With r2SCAN with HSE06 band edges, we obtain for Li on Mg's site in Mg2CdS3 (space group Fdd2) (site 8a at 0 0 0.5) a number of unpaired electrons in the +1 charge state of 0.00, a number of unpaired electrons in the 0 charge state of 1 and a number of unpaired electrons in the -1 charge state of 0.00.
With r²SCAN, we obtain for the (100) surface of Zr2Ir6B (space group Fm-3m) (ending in Ir4B over Zr2Ir2) a WF of 5.2 eV.
With PBE0, we obtain for Fe$_\text{Ga}$-Si$_\text{Ga}$ in monoclinic Ga$_2$O$_3$ a transition level ε(2+/+) measured from the VBM of 0.77 eV and a transition level ε(+/0) measured from the VBM of 3.74 eV.
Calculations on a V$_\text{Ir}^{0}$ center in RuIrO$_4$ (space group I4$_1$md, tetragonal) (Ir-rich) with r²SCAN yield a formation energy before relaxation of 5.62 eV and a change in total magnetization of 0.1 μ_B.